{"compound": "rhombohedral MgNi3O7", "space_group": "R-3c, No. 167", "method": "DFT-r2SCAN", "density [g/cm³]": 4.56, "energy above competing phases [meV/atom]": 45, "cohesive energy [eV/atom]": 4.48}